First-principles data

Crystal  Space group  Theory  Remark  Result
Tl(0001)/SnO(001)  -  r²SCAN+rVV10  this method failed a lab check: a work of adhesion's change between two substrates  ideal work of separation (W_sep) 0.430 J m-2; metal–substrate work of adhesion W_a (not exceeding 2σ_metal) 0.430 J m-2; Young's contact angle 94.8 deg
In₂AlN₃  Cmc2₁  QSGW  -  theoretical band gap 2.93 eV
Fm-3m Al(111) on C2/c ZnSiO3(100)  -  r²SCAN+rVV10 with HSE06 band edges  this method failed a lab check: a barrier's change between two metals on one substrate  electron barrier height 1.48 eV; hole barrier height 4.07 eV
Fe₃Al(100) [Fm3̄m]/BaWO₄(001) [I4₁/a]  -  r²SCAN+rVV10  this method failed a lab check: work of separation  separation work 0.919 J m-2